orthorhombic Cs$_{2}$RuO$_{4}$ (space group Pnma) / r²SCAN / elastic constant (C11): 45.0 GPa / elastic constant (C12): 15.3 GPa / elastic constant (C13): 15.1 GPa / elastic constant (C22): 34.7 GPa / elastic constant (C23): 15.5 GPa / elastic constant (C33): 36.2 GPa
kappa-Hf$_{9}$Mo$_{4}$As / r²SCAN / elastic constant (C11): 208 GPa / elastic constant (C12): 99.2 GPa / elastic constant (C13): 109 GPa / elastic constant (C33): 260 GPa / elastic constant (C44): 73.4 GPa
monoclinic LaCoSi (space group P2$_{1}$/c) / r²SCAN / elastic constant (C46): -25.5 GPa
tetragonal Ba$_{8}$AgAs$_{5}$ (space group I$\bar{4}$) / r²SCAN+rVV10 / elastic constant (C11): 65.5 GPa / elastic constant (C12): 13.5 GPa / elastic constant (C13): 14.4 GPa / elastic constant (C33): 67.4 GPa / elastic constant (C44): 16.2 GPa / elastic constant (C66): 13.7 GPa
orthorhombic AuScSnSeS$_{2}$ (space group Cmcm) / r²SCAN / elastic constant (C11): 85.5 GPa / elastic constant (C12): 30.9 GPa / elastic constant (C13): 30.6 GPa / elastic constant (C22): 60.4 GPa / elastic constant (C23): 27.9 GPa / elastic constant (C33): 166 GPa
Ba8Al (space group I4/mmm) / r²SCAN / elastic constant (C11): 10.8 GPa / elastic constant (C12): 7.7 GPa / elastic constant (C13): 6.9 GPa / elastic constant (C33): 18.9 GPa / elastic constant (C44): 9.5 GPa / elastic constant (C66): 8.4 GPa
hexagonal LaNi$_{3}$PtB (space group P6/mmm) / r²SCAN / elastic constant (C11): 263 GPa / elastic constant (C12): 130 GPa / elastic constant (C13): 104 GPa / elastic constant (C33): 298 GPa / elastic constant (C44): 58.2 GPa
monoclinic La$_{7}$NiRh$_{4}$ (space group Cm) / r²SCAN / elastic constant (C44): 5.7 GPa / elastic constant (C55): 15.7 GPa / elastic constant (C66): 19.5 GPa / elastic constant (C15): -2.7 GPa / elastic constant (C25): -0.3 GPa / elastic constant (C35): 1.8 GPa
Be3Fe4Si3O12Se (space group P2) / r²SCAN+U / elastic constant (C46): -3.7 GPa
C₁₄H₁₁CdClN₄S (space group P1̄) / r²SCAN+rVV10 / elastic constant (C11): 15.9 GPa / elastic constant (C12): 12.5 GPa / elastic constant (C13): 15.7 GPa / elastic constant (C22): 23.4 GPa / elastic constant (C23): 11.6 GPa / elastic constant (C33): 23.4 GPa
monoclinic Fe$_{2}$RhPt$_{6}$ (space group C2/m) / r²SCAN / elastic constant (C46): 5.0 GPa
monoclinic SrGeV$_{2}$O$_{8}$ (space group C2/c) / r²SCAN / elastic constant (C44): 48.5 GPa / elastic constant (C55): 26.4 GPa / elastic constant (C66): 46.1 GPa / elastic constant (C15): 14.6 GPa / elastic constant (C25): 2.1 GPa / elastic constant (C35): -2.5 GPa
orthorhombic Ta$_{3}$SiC (space group Cmcm) / r²SCAN / elastic constant (C11): 384 GPa / elastic constant (C12): 200 GPa / elastic constant (C13): 181 GPa / elastic constant (C22): 346 GPa / elastic constant (C23): 167 GPa / elastic constant (C33): 493 GPa
monoclinic Zr$_{2}$PtGe$_{2}$ (space group C2/m) / r²SCAN / elastic constant (C46): 10.6 GPa
tetragonal MgZr$_{2}$Al (space group P4/mmm) / r²SCAN / elastic constant (C11): 112 GPa / elastic constant (C12): 87.1 GPa / elastic constant (C13): 46.7 GPa / elastic constant (C33): 147 GPa / elastic constant (C44): 66.6 GPa / elastic constant (C66): 31.7 GPa
orthorhombic La$_{6}$Zn$_{5}$Ge (space group Cmmm) / r²SCAN / elastic constant (C11): 90.2 GPa / elastic constant (C12): 26.2 GPa / elastic constant (C13): 41.8 GPa / elastic constant (C22): 85.9 GPa / elastic constant (C23): 38.7 GPa / elastic constant (C33): 74.6 GPa